Calculated properties

formula & symmetry & system & theory & remark & result \\
\hline
ScZn$_2$Ga & #8 & - & r2SCAN & - & ρ$_{calc}$ 6.06 g cm⁻³; formation energy with respect to competing phases 84 meV/atom; cohesive energy E$_c$ 2.84 eV atom⁻¹; Fermi-level density of states 0.35 per eV per atom \\
LiV$_2$F$_6$ & #150 & - & r2SCAN+U & - & bulk modulus K 78 GPa \\
AgNiPS$_4$ & #1 & - & r2SCAN+rVV10 & - & ρ$_{calc}$ 4.07 g cm⁻³; formation energy with respect to competing phases 48 meV/atom; cohesive energy E$_c$ 3.74 eV atom⁻¹; Fermi-level density of states 0.07 per eV per atom \\
Ca3TiOS4 & P1 & - & r2SCAN & - & ρ$_{calc}$ 2.78 g cm⁻³; formation energy with respect to competing phases 50 meV/atom; cohesive energy E$_c$ 5.24 eV atom⁻¹ \\
NdCr$_2$Fe$_2$Al$_8$ & #69 & double counting: fixed, bands: pbesol, kelvin: 600 & PBEsol+DMFT at 600 K with a fixed double counting & 4f levels left out & magnetic-ion contribution to the states at the poorer edge of the DMFT gap (0 if there is no gap or a wide band sets it) 0.00 % \\
MnNb$_6$O$_4$ & #123 & - & r2SCAN & - & maximum atomic magnetic moment μ$_{max}$ 3.72 μ_B; saturation magnetization 0.00 T; absolute DOS spin polarization at E$_F$ 0.00 %; E(lowest non-FM order) − E(FM) -62 meV per magnetic atom \\
Li$_2$AuF$_6$ & #136 & - & r2SCAN & - & shear modulus 17 GPa; modulus of elasticity in tension 46 GPa \\
ZrTiWO7 & P21/c & - & r2SCAN+rVV10 & - & average volume per atom 11 A^3/atom \\
CO2 & Pa-3 & (210) surface & r2SCAN+rVV10 & - & surface energy σ 0.1 J/m² \\
NaCrTe$_2$ & #186 & - & r2SCAN & - & ρ$_{calc}$ 5.20 g cm⁻³; formation energy with respect to competing phases 6 meV/atom; cohesive energy E$_c$ 3.04 eV atom⁻¹ \\
LiAgBeSiS$_4$ & #7 & - & r2SCANh & - & average volume per atom 18 A^3/atom \\
WN$_2$ & #187 & spin-restricted & r2SCAN & - & E$_f$ -0.4 eV atom⁻¹ \\